Compound & Symmetry & Case & Method & Remark & Formation energy with the Fermi level at midgap [eV] \\
\hline
Ca$_{4}$AsPO & #107 & Co substituting for Ca, site 4b at 0 0.5 0.17, in the growth that favours it most & r2SCAN with HSE06 band edges & further charges may be stable & 2.13 \\
BaAl4S7 & Pmn21 & interstitial S, in the growth that favours it most & r2SCAN with HSE06 band edges & - & 1.45 \\
Mg$_{4}$P$_{6}$N$_{12}$S & #217 & Mg self-interstitial, in the growth that favours it most & r2SCAN with HSE06 band edges & further charges may be stable & 2.99 \\
Cd$_{2}$AsCl$_{2}$ & #14 & F substituting for Cl, site 4e at 0.24 0.53 0.69, in the growth that favours it most & r2SCAN+rVV10 with HSE06 band edges & further charges may be stable & 0.37 \\
Bi25GaO39 & P1 & interstitial Ga, in the growth that favours it most & r2SCAN with HSE06 band edges & further charges may be stable & 1.81 \\
TeSeO$_{4}$ & #9 & Sb substituting for Te, in the growth that favours it most & r2SCAN with HSE06 band edges & further charges may be stable & 0.30 \\
Zn2TiO4 & P4322 & O vacancy, site 8d at 0.02 0.26 0.25, in the growth that favours it most & r2SCAN with HSE06 band edges & further charges may be stable & -0.03 \\
GaAlF$_{6}$ & #148 & antisite Al on the Ga sublattice, in the growth that favours it most & r2SCAN with HSE06 band edges & Its formation energy is below zero at every Fermi level, so either the crystal takes up this defect in bulk, or a competing phase that would limit it isn't listed & -0.12 \\
LaPS$_{4}$ & #142 & Hf substituting for La, site 8a at 0 0.25 0.38, in the growth that favours it most & r2SCAN+rVV10 with HSE06 band edges & further charges may be stable & 1.15 \\
NaPr(SeO$_{4}$)$_{2}$ & #2 & H interstitial, in equilibrium with the phases into which the crystal would decompose & r2SCAN with HSE06 band edges & - & 0.82 \\
zinc-blende GaSb & F-43m & Ga vacancy, in the growth that favours it most & r2SCAN+rVV10 with HSE06 band edges & further charges may be stable & 1.55 \\
WMoS$_{4}$ & #38 & vacancy on the W sublattice, in the growth that favours it most & r2SCAN+rVV10 with HSE06 band edges & further charges may be stable & 3.90 \\
Ge4Se3S & P-1 & N on S's site, in the growth that favours it most & r2SCAN+rVV10 with HSE06 band edges & further charges may be stable & 1.76 \\
NaCaSiO$_{3}$(OH) & #4 & Si self-interstitial, in the growth that favours it most & r2SCAN with HSE06 band edges & - & 8.22 \\
β-dipotassium carbonate & - & H interstitial, in the growth that favours it most & r2SCAN with HSE06 band edges & - & 1.57 \\
Pb3GeO5 & P21 & Tl on Pb's site, site 2a at 0.01 0 0.02, in the growth that favours it most & r2SCAN with HSE06 band edges & - & 0.23 \\